AlGaMgPt2 in Fmm2 by PET-MAD-S 1.6 (machine-learned potential) -> volume 17 Å³ per atom
Al2CdS3Se in P1, neutral cadmium-on-aluminum antisite (site 1 of 2), 35-atom cell by r2SCAN -> mean outward shift of the defect site's first shell of neighbours 0.247 Å, largest shift of a host atom 0.270 Å